Within r2SCAN+rVV10, K3La2ScS6 [C2/m, #12] is found to have a calculated energy gap of 2.65 eV.
Within HSE06, Rb2KScH6 [Fm-3m] is found to have a calculated energy gap of 4.28 eV.
Within HSE06, KLiZrCl6 [P-31c] is found to have a calculated energy gap of 5.16 eV.
Within r2SCAN+rVV10, KHoS2 [R-3m, #166] (remark: 4f levels left out) is found to have a calculated energy gap of 2.64 eV.
Within HSE06, Bi2InS4 [Pbam, #55] is found to have a calculated energy gap of 0.00 eV.
Within HSE06, C22H24La2O16 [P-1, #2] is found to have a calculated energy gap of 4.63 eV.
GaGeI3 [Cmcm, #63] was studied in HSE06, where its calculated energy gap equals 2.15 eV.
Within HSE06, Ba2CaUO6 [C2/m, #12] is found to have a calculated energy gap of 4.12 eV.